Calculated properties

With AK13, we obtain for AlGaSTe2 (Cc, #9) an ε_∞ (isotropic average) of 5.930 and a polarization-averaged long-wavelength refractive index of 2.435.

With DFT-PBEsol, we obtain for GaGe2Sb (I-42d) (at 3 GPa) an atomic volume of 25 Å3/atom.

Calculations on MgScRh4 (F-43m) with HSE12+SOC yield a calculated energy gap of 0.0 eV.

With DFT (LDA), we obtain for CaPbTe2 (P4/mmm) a lowest Γ-point phonon frequency excluding acoustic modes (imaginary reported as negative) of 28.23 cm⁻¹.